## one Ca atom on a perfect, vacancy-free 1T-TiS₂ ML sheet (freestanding), at its landing site
r2SCAN+rVV10 results
remark: the spin state depends on the k-mesh
Hirshfeld atomic spin moment, Ca: 0.00 μ_B
total magnetic moment: 0.97 μ_B

## one Ca atom on free-standing pristine graphene, where it lands
r2SCAN+rVV10 results
remark: the spin state depends on the k-mesh
Hirshfeld atomic spin moment, Ca: 0.89 μ_B
total magnetic moment: 1.62 μ_B